Computed values

aqueous [HfBr(OH)3(H2O)2] complex, distorted octahedral, singlet by B3LYP-D4/C-PCM with no outer waters -> bond length r(O-H) at the H bearing the most positive charge 0.972 Å, zero-point energy correction 221.9 kJ mol⁻¹, number of atoms directly bonded to the hafnium atom 6
beta-Ga2O3 in C2/m, Fe on Ga's site next to interstitial H, charge +1, at a 6-fold site of Ga, Cs symmetry, local vibrational mode: the 3rd highest of 3, a bend or wag of H across its bond to O by PBEsol at r2SCAN's lattice -> harmonic vibrational wavenumber 1330 cm^-1
bare Co(0001), surface Co atom (bonded to H and 9 Co; level with the adsorbate-free surface's top heavy atom; one of 2 alike) beside reacted SiHCl3 (split into Cl2Si (on Co), H (on Co) and Cl (on Co)), coverage 1.19 per nm² by RPBE ΔSCF on r2SCAN+rVV10 geometries (remark: its lab check passed, but had no case like this; its calibration, in a metal, may not carry over; other products may be lower; about the mean of a spin-split line) -> binding energy E_b of the cobalt 2p3/2 level with respect to the Fermi energy after calibration to one experimental line 778.14 eV
amorphous 1:3:2 indium-gallium-zinc oxide, O atom (bonded to 1 In, 1 Ga and 2 Zn; 3.06 Å from the defect) at interstitial H (charge -1; as H on metal; nearest metals Ga at 1.5 Å, Zn at 2.6 Å, Ga at 3.0 Å, Ga at 3.0 Å and Ga at 3.1 Å) by r2SCAN (remark: such values missed their lab check; a learned potential made the glass; usually not the lowest form at this charge; the sign means little, as η is near 1) -> nuclear quadrupole coupling constant C_Q of ¹⁷O -2.52 MHz, electric field gradient asymmetry parameter 0.90
WH + H channel of gas-phase WH2 dissociation by r2SCAN-D4//ωB97X-D3(BJ) (remark: not checked against measurements) -> energy required to break the bond at T = 0 K 2.84 eV
Si(100)-(2×1):H with one H per dimer atom, etch step (*Si)2(*SiH)CH + HCl(g) → (*Si)(*SiH)CH2 + *SiCl (HCl breaking the C-Si back bond; C in place of the reacting Si atom), 1.18 nm² cell by transition-state theory on RPBE//r2SCAN+rVV10 (remark: r2SCAN+rVV10 missed its lab check on barriers) -> log₁₀ of the barrier-crossing rate (s⁻¹ per free site) from the gas phase at 25 °C and 1 Torr -23.7, log₁₀ of the barrier-crossing rate (s⁻¹ per free site) from the gas phase at 250 °C and 1 Torr -12.3, log₁₀ of the barrier-crossing rate (s⁻¹ per free site) from the gas phase at 600 °C and 1 Torr -6.1
H3O⁺-mediated Ga–P bond hydrolysis in Ga(OH)2(H2O)–PH2 (GaP cluster model) in aqueous solution, 1 further explicit water, etchant at 1 mol/L, hydrolysis by r2SCAN-D4/SMD//B3LYP-D4 (remark: this method missed its lab check; the change with temperature is unreliable; the metal has fewer neighbors than in many solids, so may react far more easily than its film; the metal may hold too few waters; with so few waters the separated reactants lie too high, so the etchant seems too reactive; ωB97M-V's barriers on metals are below measured ones) -> log10 k (Eyring, per bond, k in s⁻¹, 80 °C, 1 M etchant) 5.3, log10 k (Eyring, per bond, k in s⁻¹, 160 °C, 1 M etchant) 6.9
amorphous HfO2 surface with an OH density of 6.7 nm⁻², reaction Ru(tmm)(CO)3 → Ru(tmm)(CO)2* + CO (Ru(tmm)(CO)3 = tricarbonyl(trimethylenemethane)ruthenium) at a full inhibitor layer of (dimethylamino)trimethylsilane (bound by SiMe3(NMe2) + H* → SiC3H9* + C2H7N; 2.5 per nm²), less one molecule per cell,, 1.19 nm² cell, gas at 10 Pa by transition-state theory on rev-vdW-DF2//r2SCAN+rVV10 (remark: not checked against measurements; one patch of a glass that a learned potential made; with estimated vibrations) -> Arrhenius-form activation energy for release of the gaseous product from the surface at 250 °C 0.20 eV, log10 k in s⁻¹ for the product desorption step at 250 °C 11.9